Computed values

r²SCAN+rVV10 with HSE06 band edges gives cubic K2PtCl6(111) covered by fcc Ag(111) (remark: this method failed a lab check: a barrier's change between two metals on one substrate) a Schottky barrier height for electrons of 0.490 eV and a Schottky barrier height for holes of 2.43 eV.

r²SCAN+rVV10 with HSE06 band edges predicts that a cubic ScSe(100) contact on cubic Rb<sub>2</sub>Se(110) (remark: this method failed a lab check: a barrier's change between two metals on one substrate) has a Schottky barrier height for electrons of 0.168 eV and a Schottky barrier height for holes of 2.46 eV.

r²SCAN+rVV10 with HSE06 band edges gives a cubic VH<sub>2</sub>(111) contact on monoclinic Zn<sub>2</sub>V<sub>2</sub>O<sub>7</sub>(021) (remark: this method failed a lab check: a barrier's change between two metals on one substrate) a Schottky barrier height for electrons of 0.329 eV and a Schottky barrier height for holes of 3.12 eV.

r²SCAN+rVV10 with HSE06 band edges gives a face-centered cubic Au(110) contact on cubic PbF<sub>2</sub>(110) (remark: this method failed a lab check: a barrier's change between two metals on one substrate) a Schottky barrier height for electrons of 2.15 eV and a Schottky barrier height for holes of 3.28 eV.